Computed values

| compound | symmetry | case | functional | remark | result |
|---|---|---|---|---|---|
| Ge3 Mo2 Si5 W2 | Pm | +2% uniaxial strain parallel to [010] | MACE-MPA-0 (machine-learned potential) | - | ΔE vs. the undeformed cell 7.897 meV per atom; uniaxial stress (tension positive) 8.766 GPa |
| α-SnO | P4/nmm | +1.6% biaxial strain in the (100) plane, other dimensions held | LDA | - | ΔE vs. the undeformed cell 2.166 meV per atom; average in-plane normal stress (+ tensile, − compressive) 1.347 GPa |
| As1 Ga5 Sb4 | I-4m2 | +1% (110) biaxial strain | PBE | - | ΔE vs. the undeformed cell 1.281 meV per atom; average in-plane normal stress (+ tensile, − compressive) 0.780 GPa |
| GaAl2Sb2As | Imm2 | +0.5% biaxial strain in the (001) plane | PBE | - | ΔE vs. the undeformed cell 0.307 meV per atom; average in-plane normal stress (+ tensile, − compressive) 0.419 GPa |
| InGa2N3 | P63mc | -1.5% biaxial strain in the (0001) plane | GFN1-xTB (tight binding) | - | ΔE vs. the undeformed cell 3.686 meV per atom; average in-plane normal stress (+ tensile, − compressive) -2.822 GPa |
| Al1 In1 N2 | Pna2$_{1}$ | +2% uniaxial strain parallel to [010] | MACE-MPA-0 (machine-learned potential) | - | ΔE vs. the undeformed cell 2.939 meV per atom; uniaxial stress (tension positive) 3.562 GPa |
| Co2 Fe1 P2 W1 | Pmc2$_{1}$ | -1.5% (001) biaxial strain | PBE | doubtful | ΔE vs. the undeformed cell 6.166 meV per atom |
| AgCuAl2 | P-6m2 | -1% biaxial strain in the (0001) plane | EAM (force field) | doubtful: it relaxed to a cell whose proportions differ from the given one's by over 8% | ΔE vs. the undeformed cell 1.931 meV per atom; average in-plane normal stress (+ tensile, − compressive) -2.010 GPa |
| Sn2PtS5Se | P3m1 | +0.5% uniaxial strain along [0001] | LDA | doubtful: it includes the strain energy of another functional's geometry | ΔE vs. the undeformed cell 0.647 meV per atom |
| Mg4 Se1 Te3 | P3m1 | -1% (0001) biaxial strain | PBE | - | ΔE vs. the undeformed cell 1.305 meV per atom; average in-plane normal stress (+ tensile, − compressive) -0.638 GPa |
| Li2 Nb1 O6 Ta1 | R-3 | +3% uniaxial strain parallel to [11-20] | MACE-MPA-0 (machine-learned potential) | - | ΔE vs. the undeformed cell 6.630 meV per atom; uniaxial stress (tension positive) 6.408 GPa |
| Ru7Rh | Amm2 | +2.4% shear strain between [001] and [100] | GFN1-xTB (tight binding) | - | ΔE vs. the undeformed cell 3.360 meV per atom; shearing stress (τ) 3.195 GPa |
| LN (LiNbO$_{3}$) | C2/m | +1.6% uniaxial strain parallel to [100] | PBEsol | - | ΔE vs. the undeformed cell 1.222 meV per atom; uniaxial stress (tension positive) 2.461 GPa |
| Ge1 Si5 | Cm | +2.4% (001) biaxial strain | Tersoff (force field) | - | ΔE vs. the undeformed cell 11.88 meV per atom; average in-plane normal stress (+ tensile, − compressive) 3.470 GPa |
| barium manganese arsenide (BaMn$_{2}$As$_{2}$) | I4/mmm | +0.5% (001) biaxial strain | CHGNet 0.3.0 (machine-learned potential) | - | ΔE vs. the undeformed cell 0.140 meV per atom; average in-plane normal stress (+ tensile, − compressive) 0.227 GPa |
| natrite (soda ash) | - | +0.75% (001) biaxial strain | r²SCAN | - | ΔE vs. the undeformed cell 0.497 meV per atom; average in-plane normal stress (+ tensile, − compressive) 0.924 GPa |